Simulation summary

- monoclinic MgPbSn2Te4 (P2/m, no. 10), under biaxial strain of +1.5% in the (001) plane: GGA-PBEsol computed electronic band gap 0.0 eV
- Pt2Ag3Au3 (Fmmm): PET-OMAD-S (machine-learned potential) θD from elastic constants 206.5 K
- Zn4Pb2Se4TeS (Cm), on the lattice of Zn4Hg2Se4TeS: r²SCANh computed electronic band gap 0.9 eV
- Rb3NaI8 (Cm): HSE (remark: doubtful) directional harmonic mean hole mass ⟨1/mh*⟩⁻¹ 0.336 m₀
- tetragonal CaCuBN (P4/nmm, no. 129): PET-OMAD-S (machine-learned potential) volume per atom 12 A^3/atom
- rhombohedral BiGaF6 (R-3, no. 148), cell parameters taken from BiInF6: r²SCAN minimum optical phonon frequency ω_min at the Γ point (imaginary modes negative) 75.34 1/cm, orientationally averaged electronic relative permittivity εr,∞ 2.376, long-wavelength index of refraction (isotropic average) 1.541, ne − no 0.046
- Tl4H4Te3Se (P1): SevenNet-l3i5+D3(BJ) (machine-learned potential) E_form 0.0 eV atom⁻¹
- rhombohedral BaPdAgCd (R3m, no. 160), cell parameters taken from BaPdAgIn: HISS+SOC N(E) within ~0.2 eV of EF 0.408 states/eV per atom, average electron speed at the Fermi level 6.557 10⁵ m/s
- triclinic SrB2ZrS3O3 (P1, no. 1): GGA-PBEsol total (electronic + ionic) dielectric constant 13
- hexagonal La2AgCuSi2 (P-6m2, no. 187): vdW-DF3-opt2 volume per atom 22 A^3/atom
- Ni4Ag4Ge (I4/mmm): MACE-MPA-0 (machine-learned potential) elastic stiffness c44 55.63 GPa, Poisson's ratio (Voigt–Reuss–Hill average) 0.351, polycrystalline longitudinal sound velocity 4.133 km s⁻¹, vt (polycrystal) 1.980 km s⁻¹, θD from elastic constants 271.4 K
- Li2TlPO4 (I-42m), -0.5% uniaxial strain along [100]: GGA-PBEsol ΔE vs. the undeformed cell 0.072 meV atom⁻¹, stress along the uniaxial loading direction (positive for tension) -0.249 GPa